Simulation summary

Q: What does DFT-PBEsol give for in-plane B diffusion along the coincidence interface between Cu(111) and Si-terminated 3C-SiC(111) (13:9 coincidence cell, rotation angle 13.9°, SiC strained by -1.4% and -1.4%) (remark: the same calculation in r2SCAN missed its lab check; an idealized interface)?
A: The B_i migration barrier, [-101] direction is 1.43 eV and the B_i migration barrier, [1-21] direction is 1.43 eV.

Task: estimate the DFT-PBEsol result for B GB diffusion, Σ13 (510)[001] symmetric tilt boundary in bcc Mo (remark: the same calculation in r2SCAN missed its lab check).
Answer: B_i migration barrier, [001] direction 2.81 eV and B_i migration barrier, [1-50] direction 3.77 eV

Q: What does RPBE give for B grain boundary diffusion along the Σ9 (114)[1-10] symmetric tilt boundary in fcc Rh (remark: the same calculation in r2SCAN missed its lab check)?
A: The B_i migration barrier, [1-10] direction is 0.87 eV and the B_i migration barrier, [22-1] direction is 2.01 eV.

Task: estimate the RPBE result for B diffusion along the Σ3 (110) twist grain boundary in bcc W (remark: the same calculation in r2SCAN missed its lab check).
Answer: B_i migration barrier, [1-12] direction 1.90 eV and B_i migration barrier, [1-1-1] direction 2.40 eV